Calculated properties

Task: estimate the CHGNet 0.3.0 (machine-learned potential) result for AlInN$_{2}$ (space group P3m1, no. 156) (biaxially strained by -3.6% in the (10-10) plane).
Answer: E(ε) − E(0) 25.76 meV atom⁻¹ and average in-plane stress (tensile positive) -8.262 GPa

Q: What does GFN1-xTB (tight binding) give for SnGeSi4 (space group I-4m2) (+3% biaxial strain in the (001) plane)?
A: The E(ε) − E(0) is 12.59 meV atom⁻¹ and the average in-plane stress (tensile positive) is 2.744 GPa.

Task: estimate the DFT (PBEsol) result for TiSi$_{2}$C$_{3}$ (space group P3m1, no. 156) (biaxially strained by +1.5% in the (0001) plane).
Answer: E(ε) − E(0) 6.592 meV atom⁻¹ and average in-plane stress (tensile positive) 6.529 GPa

Task: estimate the DFT (PBE) result for O3-RhNaO$_{2}$ (space group R-3m, no. 166) (biaxially strained by +2% in the (0001) plane).
Answer: E(ε) − E(0) 7.517 meV atom⁻¹ and average in-plane stress (tensile positive) 5.557 GPa